Computed values

r²SCAN gives a Zn atom (bonded to 5 O at 1.96 to 2.24 Å) in amorphous In-Ga-Zn-O (In:Ga:Zn = 1:3:2) (defect-free, quenched sample 6) (remark: such values missed their lab check; a learned potential made the glass) a C_Q (e²qQ/h) of ⁶⁷Zn of -18.0 MHz and an asymmetry ηQ of the quadrupole coupling tensor of 0.88. r²SCAN gives a Zn atom (bonded to 4 O at 1.92 to 2.10 Å) in amorphous In-Ga-Zn-O (In:Ga:Zn = 2:1:3) (defect-free, quenched sample 3) (remark: such values missed their lab check; a learned potential made the glass) a C_Q (e²qQ/h) of ⁶⁷Zn of -24.6 MHz and an asymmetry ηQ of the quadrupole coupling tensor of 0.39. LAK on r²SCAN geometries predicts that a Zn atom (bonded to 3 O; to 4 O without the defect; 2.38 Å from the defect) at an O vacancy holding one H (charge +1; as H on metal; the missing O was bonded to 4 Zn; nearest metals Zn at 1.7 Å, Zn at 1.9 Å, Zn at 2.1 Å, Zn at 2.4 Å and Zn at 3.4 Å) in a-GaZnO (Ga:Zn = 1:2) (remark: such values missed their lab check; a learned potential made the glass) has a C_Q (e²qQ/h) of ⁶⁷Zn of 47.4 MHz. r²SCAN predicts that a Zn atom (bonded to 5 O at 1.94 to 2.23 Å) in a-InZnO (In:Zn = 1:1) (defect-free, quenched sample 6) (remark: such values missed their lab check; a learned potential made the glass) has a C_Q (e²qQ/h) of ⁶⁷Zn of -17.4 MHz and an asymmetry ηQ of the quadrupole coupling tensor of 0.31. HSE06 on r²SCAN geometries predicts that a Zn atom (bonded to 4 O at 1.95 to 2.03 Å) in a-GaZnO (Ga:Zn = 1:1) (defect-free, quenched sample 4) (remark: such values missed their lab check; a learned potential made the glass) has a C_Q (e²qQ/h) of ⁶⁷Zn of 12.7 MHz. r²SCAN predicts that a Zn atom (bonded to 5 O at 1.99 to 2.25 Å) in amorphous In-Ga-Zn-O (In:Ga:Zn = 1:1:4) (defect-free, quenched sample 6) (remark: such values missed their lab check; a learned potential made the glass) has a C_Q (e²qQ/h) of ⁶⁷Zn of -11.4 MHz and an asymmetry ηQ of the quadrupole coupling tensor of 0.54. r²SCAN gives a Zn atom (bonded to 5 O at 1.87 to 2.40 Å) in amorphous Ga-Zn oxide (Ga:Zn = 2:1) (defect-free, quenched sample 3) (remark: such values missed their lab check; a learned potential made the glass) a C_Q (e²qQ/h) of ⁶⁷Zn of -27.0 MHz and an asymmetry ηQ of the quadrupole coupling tensor of 0.61. r²SCAN predicts that a Zn atom (bonded to 5 O at 2.02 to 2.24 Å) in amorphous In-Zn oxide (In:Zn = 2:1) (defect-free, quenched sample 8) (remark: such values missed their lab check; a learned potential made the glass) has a C_Q (e²qQ/h) of ⁶⁷Zn of -14.4 MHz and an asymmetry ηQ of the quadrupole coupling tensor of 0.76. r²SCAN gives a Zn atom (neighbours O at 1.89, 1.90 and 1.91 Å; nearest metal Ga at 2.88 Å; 2.32 Å from the defect) at an O vacancy (charge +2; the missing O was bonded to 1 Ga and 3 Zn; nearest metals Zn at 2.3 Å, Zn at 2.4 Å, Zn at 2.5 Å, Ga at 3.1 Å and Zn at 3.4 Å) in a-GaZnO (Ga:Zn = 1:5) (remark: such values missed their lab check; a learned potential made the glass; includes a lasting rearrangement of the glass) a C_Q (e²qQ/h) of ⁶⁷Zn of 55.2 MHz and an asymmetry ηQ of the quadrupole coupling tensor of 0.17. LAK on r²SCAN geometries gives a Zn atom (bonded to 4 O; 2.46 Å from the defect) at an O vacancy holding two H (charge +2; as one H on metal and a hydroxyl; the missing O was bonded to 3 In and 1 Zn; nearest metals In at 2.1 Å, In at 2.3 Å, Zn at 2.3 Å, In at 2.6 Å and Ga at 3.3 Å) in amorphous In-Ga-Zn-O (In:Ga:Zn = 4:1:1) (remark: such values missed their lab check; a learned potential made the glass; the sign means little, as η is near 1) a C_Q (e²qQ/h) of ⁶⁷Zn of 19.5 MHz. LAK on r²SCAN geometries predicts that a Zn atom (bonded to 5 O; 2.87 Å from the defect) at an O vacancy holding two H (charge +2; as one H on metal and a hydroxyl; the missing O was bonded to 2 Ga and 1 Zn; nearest metals Ga at 1.6 Å, Zn at 2.7 Å, Ga at 2.8 Å, Ga at 2.8 Å and Ga at 3.1 Å) in amorphous In-Ga-Zn-O (In:Ga:Zn = 1:2:1) (remark: such values missed their lab check; a learned potential made the glass) has a C_Q (e²qQ/h) of ⁶⁷Zn of -26.9 MHz. LAK on r²SCAN geometries gives a Zn atom (bonded to 4 O; 2.60 Å from the defect) at an O vacancy holding two H (charge 0; as two H on metals; the missing O was bonded to 1 In and 3 Zn; nearest metals Zn at 1.8 Å, In at 1.8 Å, Zn at 2.2 Å, Zn at 2.7 Å and In at 3.2 Å) in a-InZnO (In:Zn = 1:2) (remark: such values missed their lab check; a learned potential made the glass) a C_Q (e²qQ/h) of ⁶⁷Zn of -14.9 MHz. r²SCAN gives a Zn atom (bonded to 4 O at 1.95 to 1.98 Å) in amorphous In-Ga-Zn oxide (In:Ga:Zn = 1:3:6) (defect-free, quenched sample 5) (remark: such values missed their lab check; a learned potential made the glass) a C_Q (e²qQ/h) of ⁶⁷Zn of 10.8 MHz and an asymmetry ηQ of the quadrupole coupling tensor of 0.84. r²SCAN predicts that a Zn atom (neighbours O at 1.89, 1.95 and 1.95 Å; H at 1.61 Å; nearest metal In at 2.88 Å; 1.61 Å from the defect) at an O vacancy holding one H (charge -1; as H on metal; the missing O was bonded to 1 In, 1 Ga and 2 Zn; nearest metals In at 1.6 Å, Ga at 1.6 Å, Zn at 2.5 Å, Ga at 2.9 Å and Zn at 2.9 Å) in amorphous In-Ga-Zn-O (In:Ga:Zn = 1:1:2) (remark: such values missed their lab check; a learned potential made the glass; metals trap two of the electrons, and in HSE06 such forms are almost never as stable as charge +1) has a C_Q (e²qQ/h) of ⁶⁷Zn of 15.7 MHz and an asymmetry ηQ of the quadrupole coupling tensor of 0.60. HSE06 on r²SCAN geometries gives a Zn atom (bonded to 4 O; 2.61 Å from the defect) at interstitial H (charge -1; as a hydroxyl; nearest metals Zn at 2.5 Å, Zn at 2.6 Å, Zn at 2.7 Å, Zn at 2.7 Å and In at 2.9 Å) in amorphous In-Zn oxide (In:Zn = 1:3) (remark: such values missed their lab check; a learned potential made the glass; it may ionize in a larger cell; metals trap two of the electrons, and in HSE06 such forms are almost never as stable as charge +1; includes a lasting rearrangement of the glass) a C_Q (e²qQ/h) of ⁶⁷Zn of 28.2 MHz. HSE06 on r²SCAN geometries gives a Zn atom (with a share of the trapped electrons; neighbours O at 1.94, 1.99 and 1.99 Å; nearest metal In at 2.58 Å; 2.2 Å from the defect) at an O vacancy with one H 2.7 Å away (charge -1; as H on metal; the missing O was bonded to 1 In and 3 Zn; the metals nearest to the vacant site are In at 1.4 Å, Zn at 2.2 Å, Zn at 2.4 Å, Zn at 3.0 Å and In at 3.2 Å) in amorphous InGaZnO4 (remark: such values missed their lab check; a learned potential made the glass; metals trap two of the electrons, and in HSE06 such forms are almost never as stable as charge +1; includes a lasting rearrangement of the glass) a C_Q (e²qQ/h) of ⁶⁷Zn of 11.5 MHz and an asymmetry ηQ of the quadrupole coupling tensor of 0.40. HSE06 on r²SCAN geometries gives a Zn atom (bonded to 5 O at 1.93 to 2.20 Å) in amorphous In-Ga-Zn-O (In:Ga:Zn = 2:3:1) (defect-free, quenched sample 5) (remark: such values missed their lab check; a learned potential made the glass) a C_Q (e²qQ/h) of ⁶⁷Zn of -22.0 MHz. r²SCAN gives a Zn atom (bonded to 4 O; 3.61 Å from the defect) at interstitial H (charge -1; as H on metal; nearest metals Zn at 1.7 Å, In at 1.9 Å, Zn at 2.2 Å, Zn at 3.3 Å and In at 3.5 Å) in amorphous In-Ga-Zn-O (In:Ga:Zn = 5:1:6) (remark: such values missed their lab check; a learned potential made the glass; usually not the lowest form at this charge) a C_Q (e²qQ/h) of ⁶⁷Zn of 20.8 MHz and an asymmetry ηQ of the quadrupole coupling tensor of 0.36. LAK on r²SCAN geometries gives a Zn atom (bonded to 4 O; 2.40 Å from the defect) at interstitial H (charge -1; as H on metal; nearest metals Zn at 1.6 Å, Zn at 1.7 Å, Zn at 2.4 Å, Zn at 2.5 Å and In at 3.1 Å) in a-InZnO (In:Zn = 1:5) (remark: such values missed their lab check; a learned potential made the glass; usually not the lowest form at this charge) a C_Q (e²qQ/h) of ⁶⁷Zn of -26.7 MHz. HSE06 on r²SCAN geometries predicts that a Zn atom (bonded to 4 O; 3.74 Å from the defect) at an O vacancy (charge +2; the missing O was bonded to 1 In and 2 Ga; nearest metals Ga at 2.1 Å, Ga at 2.2 Å, In at 2.8 Å, In at 3.4 Å and In at 3.5 Å) in amorphous In-Ga-Zn-O (In:Ga:Zn = 3:1:1) (remark: such values missed their lab check; a learned potential made the glass) has a C_Q (e²qQ/h) of ⁶⁷Zn of -24.5 MHz. HSE06 on r²SCAN geometries gives a Zn atom (neighbours O at 1.94, 1.98, 2.04 and 2.18 Å; nearest metal In at 3.04 Å; 2.11 Å from the defect) at an O vacancy (charge +2; the missing O was bonded to 2 In, 1 Ga and 1 Zn; nearest metals Ga at 1.6 Å, Zn at 2.1 Å, In at 2.6 Å, In at 2.8 Å and Zn at 3.4 Å) in amorphous In-Ga-Zn-O (In:Ga:Zn = 2:1:2) (remark: such values missed their lab check; a learned potential made the glass; the sign means little, as η is near 1) a C_Q (e²qQ/h) of ⁶⁷Zn of -18.9 MHz and an asymmetry ηQ of the quadrupole coupling tensor of 0.93. HSE06 on r²SCAN geometries predicts that a Zn atom (bonded to 4 O at 1.94 to 2.11 Å) in a-GaZnO (Ga:Zn = 5:1) (defect-free, quenched sample 4) (remark: such values missed their lab check; a learned potential made the glass) has a C_Q (e²qQ/h) of ⁶⁷Zn of 23.6 MHz. r²SCAN predicts that a Zn atom (bonded to 4 O; 3.30 Å from the defect) at an O vacancy with one H 2.9 Å away (charge -1; as H on metal; the missing O was bonded to 2 In, 1 Ga and 1 Zn; the metals nearest to the vacant site are Ga at 1.6 Å, In at 1.9 Å, Zn at 2.3 Å, In at 2.3 Å and Zn at 3.0 Å) in amorphous In-Ga-Zn-O (In:Ga:Zn = 2:1:1) (remark: such values missed their lab check; a learned potential made the glass; it may ionize in a larger cell; metals trap two of the electrons, and in HSE06 such forms are almost never as stable as charge +1) has a C_Q (e²qQ/h) of ⁶⁷Zn of 19.5 MHz and an asymmetry ηQ of the quadrupole coupling tensor of 0.89.